DFT results

a-InGaZnO4 at a low density of 4.75 g/cm³, O atom (bonded to 1 In, 1 Ga and 1 Zn; to 2 In, 1 Ga and 1 Zn without the defect; 3.86 Å from the defect) at an O vacancy holding two H (charge +2; as one H on metal and a hydroxyl; the missing O was bonded to 2 In and 1 Zn; nearest metals In at 2.0 Å, Zn at 2.5 Å, Zn at 2.8 Å, Zn at 3.7 Å and Ga at 4.0 Å) / r2SCAN (remark: not checked against measurements; a learned potential made the glass; includes a lasting rearrangement of the glass; without the cell's charged background, about 0.2 eV higher per unit of positive charge; with the core hole its sign may differ) / O 1s binding energy shift without final-state effects, relative to the O average in the defect-free film 0.74 eV / initial-state ΔBE(O 1s) vs. the same atom without the defect 0.72 eV
a-Ga-Zn-O (cation ratio Ga:Zn = 1:5), O atom (bonded to 2 Ga and 1 Zn; 2.94 Å from the defect) at an O vacancy (charge +2; the missing O was bonded to 1 Ga and 2 Zn; nearest metals Zn at 2.0 Å, Ga at 2.0 Å, Zn at 2.5 Å, Zn at 3.2 Å and Ga at 3.2 Å) / r2SCAN (remark: not checked against measurements; a learned potential made the glass; without the cell's charged background, about 0.2 eV higher per unit of positive charge; with the core hole its sign may differ) / O 1s binding energy shift without final-state effects, relative to the O average in the defect-free film 1.13 eV / initial-state ΔBE(O 1s) vs. the same atom without the defect 0.93 eV